DFT results

tetragonal Al₃Ag (space group P4/nmm), (100) facet, film 10.1 angstroms in thickness by HISS => calculated band gap 0.00 eV
Ga2SeS (space group Pm), sheet, 2 layers by DFT-LDA => ionization potential 5.70 eV
ZnHg7Se2Te4S2 (space group P1) by HSE06 hybrid DFT => calculated band gap 0.56 eV
trigonal W₂Ta₂SSe₇ (space group P3m1), Sb dopant on a Se site (site 3 of 7), sublattice concentration 1/21 by r2SCAN+D3(BJ) => substitution energy 2.31 eV
monoclinic TaZr₂HfSe₈ (space group C2/m), neutral vacant Se site (site 2 of 4), 24-atom supercell, referenced to the pure elements by rVV10 => formation energy 3.34 eV
infinite-layer CuCaO₂, Sn dopant on a Cu site, 12.5% Sn doping by r2SCAN+SOC => density of states within about 0.4 eV of the Fermi level 0.113 states/eV per atom
monoclinic PdP₂S₆ (space group C2) by r2SCAN meta-GGA => hole mass (harmonic mean over directions) 0.933 m_e
tetragonal Sn₄TlZn₃Ba₂ (space group P4̄m2) by r2SCAN meta-GGA => calculated band gap 0.00 eV
triclinic Re₂W₂SSe₇ (space group P1), neutral vacant Se site (site 6 of 7), 24 atoms/cell by DFT-LDA => density of states within about 0.4 eV of the Fermi level 0.374 states/eV per atom
rhombohedral PtBa₂Si (space group R3m), neutral Pt on the Si site, 28 atoms/cell by r2SCAN meta-GGA => mean outward shift of the defect site's first shell of neighbours 0.250 Å, largest shift of a host atom 0.250 Å
tetragonal Pt₃NiTa₈ (space group P422) by vdW-DF-cx => volume 16.9 Å³/atom
tetragonal Rh₆NbHf (space group P4/mmm), neutral Nb on the Rh site (site 2 of 2), 32 atoms/cell by r2SCAN+D3(BJ)-ATM => density of states within about 0.4 eV of the Fermi level 0.659 states/eV per atom